Calculated properties

Q: What does r2SCAN shifted to the HSE06 gap give for YCuZnAs2 (P3m1)?
A: The calculated onset above band gap is 0.86 eV, the onset of direct absorption at 10 per μm is 1.80 eV, the direct absorption at 589 nm is 46 per μm and the efficiency of an ideal solar cell 0.5 μm thick by direct absorption is 6.6 %.

Task: estimate the r2SCAN result for AsNiSe (P2₁3).
Answer: absorption of a small sphere in water (400 to 700 nm) 9.9 μm²/μm³ and absorption of a small sphere in water (700 to 1350 nm) 6.0 μm²/μm³

Q: What does r2SCAN give for Ag₂In₇La₃ (R3̄m)?
A: The interband ε2 (0.5 eV) is 43, the interband ε2 (0.75 eV) is 38, the interband ε2 (1 eV) is 42, the interband ε2 (1.25 eV) is 43, the interband ε2 (1.5 eV) is 36 and the interband ε2 (2 eV) is 28.

Q: What does r2SCAN give for Ca₅OSn₃ (I4/mcm)?
A: The net spin moment (with spin-orbit coupling) is 0.47 μB per formula unit.